Simulation summary

| Compound | Symmetry | System | Method | Remark | Top optical phonon [cm-1] |
|---|---|---|---|---|---|
| ordered RbTa₀.₅Nb₀.₅O₃ | Amm2 | - | PBEsol | without LO-TO splitting | 773 |
| Ni₅SbTe₂ | I4/mmm | at 8 GPa | rVV10 | without LO-TO splitting | 268 |